Simulation summary

## rhombohedral sodium thallium nickel bromide Na3Tl3NiBr8 (space group R-3m)
r2SCAN+U+rVV10 results
Ni–Br nearest-neighbor distance: 2.62 Å
Na–Br nearest-neighbor distance: 2.92 Å
Tl–Br nearest-neighbor distance: 3.27 Å

## Pd14ZnAl (space group P4/mmm)
DFT (r2SCAN) results
Pd–Al nearest-neighbor distance: 2.70 Å
d_NN(Pd–Pd): 2.70 Å
Pd–Zn nearest-neighbor distance: 2.71 Å

## hexagonal Ta2AuAl3 intermetallic (space group P63/mmc)
DFT (r2SCAN) results
d_NN(Al–Al): 2.50 Å
Au–Al nearest-neighbor distance: 2.56 Å
d_NN(Ta–Ta): 2.89 Å

## Ni5RhSe12 (space group C2/m)
r2SCAN+rVV10 results
Ni–Se nearest-neighbor distance: 2.37 Å
Rh–Se nearest-neighbor distance: 2.47 Å